Computed values

Q: What does r²SCAN+rVV10 give for tetragonal TaO₂(100)/zinc-blende BN(110)?
A: The shortest distance across is 1.48 Å and the interface dipole is -1.06 eV.

Q: What does r²SCAN with HSE06 band edges give for Ge(110) covered by W₂B (remark: this method failed its lab check)?
A: The electron barrier is 0.48 eV and the hole barrier is 0.17 eV.

Q: What does DFT (r2SCAN) give for RhO2 on 3C-SiC(001)?
A: The interface energy is -4.25 J/m².

Q: What does DFT (r2SCAN) give for the InGaAs₂/Si₃N₄ interface (remark: a learned potential made the glass; this method failed its lab check)?
A: The insulator density is 2.773 g/cm³ and the insulator's optical permittivity is 3.871.

Task: estimate the HSE06 with spin–orbit coupling result for the Si/Ge₀.₄₀₆₂₅Si₀.₅₉₃₇₅ interface on a (001) Si substrate.
Answer: electron barrier from the first layer into the second 0.137 eV, hole barrier from the first layer into the second -0.429 eV, calculated first layer's gap 1.123 eV and calculated second layer's gap 0.831 eV

Q: What does r²SCAN+rVV10 give for cubic Fe(110)/L12 ThRh₃(110)?
A: The work of separation is 4.77 J/m², the shortest distance across is 2.44 Å and the contact potential is 0.62 eV.

Q: What does r²SCAN+rVV10 give for the KCl(001)–W(110) interface?
A: The spacing is 2.84 Å.

Q: What does r²SCAN+rVV10 give for Fd-3m LaNi2(100) on P63mc AlN(11-20) (remark: this method failed a lab check: work of separation)?
A: The work of separation is 2.30 J/m².

Task: estimate the r²SCAN+rVV10 with HSE06 band edges result for F-43m InAs(110) on P4/nmm PrOI(001) (remark: 4f levels left out).
Answer: valence offset (film less substrate) 1.92 eV and conduction offset (film less substrate) -2.11 eV

Q: What does r²SCAN+rVV10 give for cubic LaSb(100)/tetragonal TeO₂(101) (remark: this method failed a lab check: work of separation)?
A: The work of separation is 0.92 J/m².

Q: What does r²SCAN+rVV10 with HSE06 band edges give for the 2D heterostructure W₀.₇₅Mo₀.₂₅S₂/SiH (remark: this method failed a lab check: barrier for holes)?
A: The hole barrier from the lower sheet into the upper is 0.424 eV.

Q: What does r²SCAN+rVV10 give for single-layer ZrNCl in contact with Pt₃Sn(111)?
A: The unrelaxed work of separation is 0.325 J/m², the spacing is 3.50 Å, the work function of the contact is 5.165 eV and the change of vacuum level on adding the sheet is -0.263 eV.

Task: estimate the r²SCAN+rVV10 result for monolayer PdSe2 on NiSi2(110).
Answer: unrelaxed work of separation 0.510 J/m², spacing 2.733 Å, work function of the contact 4.834 eV and change of vacuum level on adding the sheet -0.082 eV

Task: estimate the DFT (r2SCAN) result for Si(001) covered by CaSi, with P segregated at the interface.
Answer: interface energy 0.41 J/m²

Q: What does r²SCAN with HSE06 band edges give for a crystalline WAlN₂ gate electrode on HfO₂, interfacial oxygen 4.5 nm⁻² (remark: a learned potential made the glass; doubtful)?
A: The hole barrier is 3.80 eV.

Q: What does r²SCAN+rVV10 with HSE06 band edges give for Fm-3m MgS(100) on F-43m TiNiSn(100)?
A: The valence offset (film less substrate) is -2.22 eV and the conduction offset (film less substrate) is 1.02 eV.

Q: What does DFT (r2SCAN) give for ZnO(101̄0) covered by Sc₃CoC₄?
A: The interface energy is -2.92 J/m².

Task: estimate the r²SCAN with HSE06 band edges result for PdSn3 on GaN(000-1) (remark: this method failed its lab check).
Answer: electron barrier 1.41 eV and hole barrier 1.75 eV

Task: estimate the r²SCAN+rVV10 result for orthorhombic YSi(010)/orthorhombic Cu₂GeTe₃(010).
Answer: work of separation 1.39 J/m², shortest distance across 2.24 Å and contact potential -2.15 eV

Task: estimate the DFT (r2SCAN) result for Si(001) covered by Hf₃Si₂, with Ga segregated at the interface.
Answer: interface energy 1.05 J/m²

Task: estimate the a dielectric-dependent hybrid with spin–orbit coupling result for the KNbO₃/PbTi₀.₂₅Zr₀.₇₅O₃ interface on a (001) YLuO₃ substrate (remark: this method failed a lab check: barrier for electrons).
Answer: electron barrier from the first layer into the second 1.108 eV

Task: estimate the r²SCAN+rVV10 with HSE06 band edges result for rhombohedral MnTiO₃(011̄2) on top of monoclinic AlGa₃N₄(010) [wurtzite (11-20)].
Answer: valence offset (film less substrate) 0.26 eV and conduction offset (film less substrate) -0.12 eV

Task: estimate the r²SCAN with hybrid band edges result for the GaN/Si₀.₆Sc₀.₄O₁.₈ interface (remark: a learned potential made the glass).
Answer: hole barrier 1.475 eV

Task: estimate the r²SCAN+rVV10 result for Fm-3m HoTe(100) on R-3m Ge4As2Te7(0001) (remark: this method failed a lab check: work of separation).
Answer: work of separation 0.53 J/m²